Simulation summary

digallium pentatelluride (Ga2Te5) (I4/m, tetragonal), scandium on the tellurium site (Sc_Te) (3-fold site), sublattice concentration 1/20 by GGA-PBEsol (remark: doubtful: the moment doesn't fit the electron count, so bands are partly filled on this k-mesh) → cell spin magnetic moment 0.857 μ_B, maximum site-projected spin moment 0.174 μ_B